Simulation summary

With r²SCAN, we obtain for cubic Cu₃Ge (Pm3̄m) a density of 8.82 g/cm³, an energy above competing phases of 34 meV/atom, a cohesive energy of 3.86 eV/atom and a states at Fermi level of 0.30 per eV per atom.